DFT results

| Crystal | Functional | Remark | Hopping activation energy along the base of the step [eV] |
|---|---|---|---|
| single Nb adatom at a close-packed step of V(110) | RPBE | the same calculation in r2SCAN+rVV10 missed its lab check on barriers; the program warned about an electronic state | 0.212 |
| Pd monomer at an A step (square microfacet) on Zn(0001) | r²SCAN+rVV10 | this method missed its lab check on barriers; a lower route may have been missed; the adatom is metastable, as it's lower once it enters or rearranges the surface | 0.236 |